Ni2Pt2Fe (R3m) was studied in PET-OMat-S (machine-learned potential) (remark: without LO-TO splitting), where its maximum zone-center phonon frequency (no LO-TO splitting) equals 272 cm-1.
Within PBEsol, Zr2Ge (P-62m) (remark: without LO-TO splitting) is found to have a maximum zone-center phonon frequency (no LO-TO splitting) of 276 cm-1.
Within SevenNet-0 (machine-learned potential), RuTlF6 (R-3m) (remark: without LO-TO splitting) is found to have a maximum zone-center phonon frequency (no LO-TO splitting) of 578 cm-1.
Within SevenNet-l3i5+D3(BJ) (machine-learned potential), ZrPt2S6 (C2/m) (remark: without LO-TO splitting) is found to have a maximum zone-center phonon frequency (no LO-TO splitting) of 337 cm-1.
ZnNaRbS2 (C2/c) was studied in PET-MAD-S 1.6+D3(BJ) (machine-learned potential) (remark: without LO-TO splitting), where its maximum zone-center phonon frequency (no LO-TO splitting) equals 339 cm-1.
Within PET-OMat-S (machine-learned potential), In5P4As (I-4) (remark: without LO-TO splitting) is found to have a maximum zone-center phonon frequency (no LO-TO splitting) of 319 cm-1.
Within MACE-MPA-0+D3(BJ) (machine-learned potential), In2AlSe3 (P1) (remark: without LO-TO splitting) is found to have a maximum zone-center phonon frequency (no LO-TO splitting) of 320 cm-1.
AlWTa2 (P4/mmm) was studied in PET-MAD-S 1.6 (machine-learned potential) (remark: without LO-TO splitting), where its maximum zone-center phonon frequency (no LO-TO splitting) equals 293 cm-1.